DFT results

Q: What does r2SCAN+rVV10//rev-vdW-DF2 give for HiPr-amd adsorbed on Al/Ni-terminated NiAl(110) (HiPr-amd: N,N'-diisopropylacetamidine) (remark: the same calculation in rev-vdW-DF2 missed its lab check on binding energies)?
A: The harmonic free energy of adsorption at 10 Pa (200 °C) is 0.00 eV, the harmonic free energy of adsorption at 10 Pa (300 °C) is 0.30 eV and the harmonic free energy of adsorption at 10 Pa (400 °C) is 0.60 eV.

Q: What does RPBE//rev-vdW-DF2 give for the elementary step TaI$_2$* + * → TaI* + I* on Al$_3$Ta(110) with Al termination (remark: this method puts whole depositions too far uphill)?
A: The reaction energy (each species adsorbed separately) is 0.42 eV.

Q: What does DFT-r2SCAN give for an interstitial Ga atom (Ga$_\text{i}$) in diamond cubic Si (lowest-energy state along the hop path) (remark: this method missed its lab check)?
A: The relaxation volume (charge +1, Fermi level at the valence band top) is 14.1 Å³ and the relaxation volume (charge +1, Fermi level at the conduction band bottom) is 11.3 Å³.

Q: What does a collision-limit estimate on ωB97M(2)//PBE0-D3(BJ) give for the gas-phase reaction ZnCl2(OH2) → ZnCl2 + H2O (remark: not checked against measurements)?
A: The log10 of an upper bound on the high-pressure rate constant in s⁻¹ (200 °C) is 9.5, the log10 of an upper bound on the high-pressure rate constant in s⁻¹ (300 °C) is 10.5 and the log10 of an upper bound on the high-pressure rate constant in s⁻¹ (400 °C) is 11.2.

Q: What does rev-vdW-DF2 give for the reaction CH3CCH* → CH2CCH* + H* on Si-terminated hexagonal MoSi2(10-11) (remark: not checked against measurements)?
A: The reaction energy (each species adsorbed separately) is -0.06 eV.

Q: What does HSE06-D3(BJ)//r2SCAN+rVV10 give for the reaction GeH4(g) → GeH3* + H* (dissociative adsorption) at the two atoms of one dimer (bare Ge and bare Ge) on adsorbate-free Si(001)-(2×1) (2.36 nm² supercell) (remark: not checked against measurements)?
A: The adsorption energy before reaction (negative if bound) is -0.56 eV and the reaction energy (from the separated reactants to the product) is -1.85 eV.

Task: estimate the LAK + Boltzmann transport with a constant relaxation time result for ThCr2Si2-type BaRh2As2 in I4/mmm (r2SCAN structure) (remark: the same calculation in r2SCAN missed its lab check on Hall coefficients for a constant mean free path; the mean Hall coefficient's sign depends on the scattering that is assumed).
Answer: ordinary weak-field Hall coefficient at 295 K (negative if electron-like) (field along a) -0.065 ×10⁻¹⁰ m³/C, ordinary weak-field Hall coefficient at 295 K (negative if electron-like) (field along c) 0.412 ×10⁻¹⁰ m³/C and ordinary weak-field Hall coefficient at 295 K (negative if electron-like) (averaged over directions) 0.094 ×10⁻¹⁰ m³/C

Task: estimate the PBE0-D3(BJ)//ωB97X-D3(BJ) result for the gas-phase ion-pair formation e⁻ + GeCl2(OtBu) → GeCl(OtBu)⁺ + Cl⁻ + e⁻ (remark: not checked against measurements).
Answer: thermochemical threshold energy at 0 K 7.55 eV

Q: What does PBE0-D3(BJ)//ωB97X-D3(BJ) give for the ZrF$_3$···SiH$_3$F product complex formed by gas-phase abstraction from ZrF$_4$ by SiH$_3$ (doublet state) (remark: not checked against measurements)?
A: The enthalpy at 298 K relative to the separated reactants is 2.6 kJ/mol.

Q: What does HSE06 on r2SCAN geometries give for an O atom (bonded to 2 In and 1 Ga; 3.55 Å from the defect) at an O vacancy (charge +2; the missing O was bonded to 1 In, 1 Ga and 2 Zn; nearest metals Zn at 2.4 Å, In at 2.4 Å, Zn at 2.6 Å, Ga at 2.8 Å and Ga at 3.6 Å) in In-Ga-Zn oxide (amorphous, 1:1:2 metal atomic ratio) (remark: such values missed their lab check; a learned potential made the glass; includes a lasting rearrangement of the glass)?
A: The quadrupole coupling C_Q of ¹⁷O is 5.43 MHz.

Q: What does scalar-relativistic PBE0 give for a pair of neutral F and Pt atoms in vacuum (lowest electronic state found, head-on collision, vs. center-of-mass energy) (remark: not checked against measurements)?
A: The distance of closest approach (at 1000 eV) is 0.507 Å and the distance of closest approach (at 3000 eV) is 0.3453 Å.

Q: What does RPBE//rev-vdW-DF2 give for Cu(hfac)2 adsorbed on Al-terminated θ-CuAl2(001) precovered with 3.8 C2H5 per nm² (1.83 nm² cell, hfac: hexafluoroacetylacetonate) (remark: the same calculation in rev-vdW-DF2 missed its lab check on clean surfaces; the surface itself rearranges; it may split as it lands)?
A: The change in adsorption energy from the clean surface (positive if weaker) is 4.09 eV.

Q: What does HSE06 on r2SCAN geometries give for a Ga atom (with a share of the trapped electrons; neighbours O at 1.89, 1.90 and 1.96 Å; nearest metal In at 2.87 Å; 1.43 Å from the defect) at an O vacancy (charge 0; the missing O was bonded to 1 In, 1 Ga and 1 Zn; nearest metals Ga at 1.4 Å, In at 1.8 Å, Zn at 2.0 Å, In at 3.6 Å and In at 3.8 Å) in In-Ga-Zn oxide (amorphous, 2:1:1 metal atomic ratio) (remark: such values missed their lab check; a learned potential made the glass)?
A: The quadrupole coupling C_Q of ⁷¹Ga is -16.4 MHz and the field-gradient asymmetry η is 0.78.

Q: What does transition-state theory with Eckart tunneling on r2SCAN-D4//ωB97X-D3(BJ) give for vapor-phase SiH$_4$ addition to MoO$_2$Br$_2$ producing Mo(SiH$_3$O)(OH)Br$_2$ (remark: not checked against measurements; needs a change of spin, so may be far slower; may be far slower at low pressure; a path in another spin may be far faster)?
A: The log10 of the rate constant in cm³ molecule⁻¹ s⁻¹ (100 °C, singlet path, high-pressure limit) is -34.8, the log10 of the rate constant in cm³ molecule⁻¹ s⁻¹ (200 °C, singlet path, high-pressure limit) is -30.4, the log10 of the rate constant in cm³ molecule⁻¹ s⁻¹ (300 °C, singlet path, high-pressure limit) is -27.5 and the log10 of the rate constant in cm³ molecule⁻¹ s⁻¹ (400 °C, singlet path, high-pressure limit) is -25.4.

Task: estimate the r2SCAN+rVV10//rev-vdW-DF2 result for the elementary step SiI$_3$N(C(CH$_3$)(NCH$_3$))(CH$_3$)* → I* + SiI$_2$N(C(CH$_3$)(NCH$_3$))(CH$_3$)* over Si-terminated RhSi(011) (structure type MnP, b < a < c setting) (remark: not checked against measurements; a lower, chelated state may have been missed).
Answer: reaction energy (each species adsorbed separately) -2.12 eV

Q: What does r2SCAN+SOC + Boltzmann transport with a constant mean free path give for ZrNi2Al5 in I4/mmm (r2SCAN structure) (remark: the same calculation in r2SCAN missed its lab check; so anisotropic that a polycrystal's value can lie far from the mean)?
A: The apparent carrier density from the size of the mean Hall coefficient at 295 K is 2.48 ×10²² cm⁻³ and the Hall mobility at 295 K per nm of mean free path is 1.50 cm²/(V s).